Calculated properties

Formula; Symmetry; Case; measured; Theory; Remark; Result
ScZr5; P-62m, hexagonal; -; -; r2SCAN; -; ΔH_f -0.02 eV/atom
SrCa3Ga2; P4mm; -; -; r²SCAN+SOC; doubtful; density of states within about 0.2 eV of the Fermi energy 0.653 states/eV per atom
Hf2AlB6; P6/mmm, hexagonal; -; -; r2SCAN; -; ΔH_f -0.66 eV/atom
Ca2Rh3As; R-3m, rhombohedral; +1% biaxial strain in the (0001) plane; -; HSE06; -; volume 17.6 Å^3/atom
PbMg2HgTe4; P2/m, monoclinic; -; -; PBEsol; -; volume 28.3 Å^3/atom
Ba2Se2S; P-1; -; -; rVV10; doubtful: it includes the strain energy of another functional's geometry; ΔH_f -1.64 eV/atom
InGa7Se6S2; P3m1; at 1.5 GPa; -; PET-OMAD-S+D3(BJ) (machine-learned potential); -; lowest q = 0 optical phonon frequency ν_opt (minus sign if imaginary) 19.01 1/cm
Si4GeC3; P-43m, cubic; -0.8% biaxial strain in the (001) plane; -; r2SCAN; -; volume 12.5 Å^3/atom
Sr2CdAu; Amm2, orthorhombic; -; -; PET-OMat-S (machine-learned potential); -; volume 32.8 Å^3/atom
rubidium hexafluoroantimonate; R-3, rhombohedral; -; -; r2SCAN; -; volume 23.6 Å^3/atom
ZrNbAs; I4/mmm, tetragonal; -; -; r²SCAN+SOC; -; density of states within about 0.2 eV of the Fermi energy 0.511 states/eV per atom
Cd4SnSiO8; I-4, tetragonal; -; -; r²SCAN+D3(BJ)-ATM; -; harmonic average of the effective mass of holes over crystal directions 1.939 m_0
Zr4Ag; I4/mmm, tetragonal; -; -; BLYP; -; volume 22.9 Å^3/atom
Mg3V2O8; Cmce; +3.6% uniaxial strain along [001]; unstrained Mg3V2O8 (Cmce): optical gap = 3.85 eV (fundamental absorption boundary, optical absorption); PBEsol; -; calculated bandgap 3.35 eV
VHg2; I4/mmm, tetragonal; -; -; HSEsol; -; magnetic moment 0.00 μB/atom
TiAl3N4; Pm-3m, cubic; -; -; LDA; -; volume 8.5 Å^3/atom
HgZnSeTe; Cc; -; -; PET-OMAD-S (machine-learned potential); -; "isotropic shear modulus μ (Hill approximation) 17.97 GPa; isotropic Young's modulus in the Voigt–Reuss–Hill (VRH) scheme 48.10 GPa; Hill-averaged Poisson ratio 0.338; v_L (polycrystal) 3.241 km/s; transverse sound velocity v_t of the polycrystalline aggregate 1.603 km/s; θ_D^el 176.3 K"
BeGeP2; I-42d, tetragonal; -; -; r2SCAN; -; "isotropic shear modulus μ (Hill approximation) 70.79 GPa; isotropic Young's modulus in the Voigt–Reuss–Hill (VRH) scheme 168.7 GPa; elastic constant C11 161.5 GPa; elastic constant C12 55.61 GPa; elastic constant C13 54.88 GPa; elastic constant C33 165.6 GPa"
bismuth indate; Pmc21, orthorhombic; on the lattice of BiGaO3; -; LDA; -; calculated bandgap 2.35 eV
BePb4SSe4; R3m, rhombohedral; -; -; PET-OMat-S (machine-learned potential); -; ΔH_f -0.40 eV/atom
HgO; R3m; -; -; r2SCAN; without LO-TO splitting; highest Γ-point phonon frequency 287 1/cm
Tl2BaSn2Te4; C2/m, monoclinic; -3% uniaxial strain along [010]; -; PBEsol; -; lowest q = 0 optical phonon frequency ν_opt (minus sign if imaginary) 23.81 1/cm
ScNi5; F-43m; -; -; LDA; -; ΔH_f -0.28 eV/atom
Sc6As2PSe3; C2/m; +2.4% uniaxial strain along [100]; -; HSE06; -; lowest q = 0 optical phonon frequency ν_opt (minus sign if imaginary) 96.73 1/cm
Si2GeC; P-4m2, tetragonal; -; -; OFR2; -; density of states within about 0.4 eV of the Fermi energy 0.153 states/eV per atom
Mg2SnGeAs4; I-4, tetragonal; on the lattice of Cd2SnGeAs4; -; PET-MAD-S 1.6 (machine-learned potential); -; lowest q = 0 optical phonon frequency ν_opt (minus sign if imaginary) 76.86 1/cm
chromium diarsenide; C2/m, monoclinic; -; -; PBEsol; -; lowest q = 0 optical phonon frequency ν_opt (minus sign if imaginary) 137.3 1/cm
HfZrGa2; Amm2, orthorhombic; -; -; WC; -; calculated bandgap 0.00 eV
VTl2F4; I4/mmm, tetragonal; +2.4% biaxial strain in the (001) plane, other dimensions held; -; PET-OMat-S (machine-learned potential); -; "elastic strain energy 6.948 meV per atom; average in-plane stress (tensile positive) 2.378 GPa"
CsClF6; R-3m, rhombohedral; -; -; PET-MAD-S 1.6+D3(BJ) (machine-learned potential); -; compression modulus 16 GPa
NaLiSrBr4; Cm, monoclinic; -; -; PBEsol; -; compression modulus 12 GPa
Sr4BrCl7; P-43m, cubic; -; -; PET-OMAD-S (machine-learned potential); -; compression modulus 37 GPa